Calculated properties

| crystal | method | remark | work of separation [J/m^2] | work of adhesion (capped at twice the metal surface energy) [J/m^2] | contact angle θ [degrees] |
|---|---|---|---|---|---|
| TiAl (101) coating on X1 oxyorthosilicate-type La2SiO5 (−101) | r2SCAN+rVV10 | this method failed its lab check | 1.33 | 1.33 | 110 |